Computed values

r2SCAN meta-GGA predicts that hexagonal Cu3AuO4 (10-10) in P-6m2, hexagonal (slab: large) has a F adsorption energy (r2SCAN) of 0.56 eV.
r2SCAN meta-GGA predicts that cubic CoN (110) in F-43m, cubic (slab: large) has a F adsorption energy (r2SCAN) of -0.13 eV.
r2SCAN meta-GGA gives tetragonal Fe6CoAl (001) in P4/mmm, tetragonal a F adsorption energy (r2SCAN) of -1.86 eV.
r2SCAN meta-GGA gives rhombohedral Pt2Nb7N6 (0001) in R3m, rhombohedral (slab: large) a F adsorption energy (r2SCAN) of 0.20 eV.